Computed values

[PBEsol+DMFT] WCr2, (001) film, around 13 angstroms thick, outermost chromium swapped out for manganese: maximum dynamically screened moment of a d shell in the paramagnetic state = 0.844 μ_B, maximum short-time (τ = 0) d-shell moment = 2.179 μ_B, m*/m_band = 1.521
[hybrid DFT (HSE06)] Ru2Ni5Ge2Si2 (P3m1): DOS within ~0.4 eV of E_F = 0.294 states/eV per atom